Computed values

| crystal | case | theory | remark | ¹¹⁵In NMR quadrupolar coupling parameter C_Q [MHz] |
|---|---|---|---|---|
| low-density non-crystalline InGaZnO$_4$ (mass density 5.53 g/cm³) | In atom (bonded to 6 O; to 5 O without the defect; 2.56 Å from the defect) at interstitial H (charge -1; as a hydroxyl; nearest metals Ga at 2.4 Å, In at 2.6 Å, In at 2.7 Å, Ga at 2.7 Å and Ga at 2.9 Å) | LAK on r2SCAN geometries | such values missed their lab check, which had only other elements; a learned potential made the glass; metals trap two of the electrons, and in HSE06 such forms are almost never as stable as charge +1 | 170 |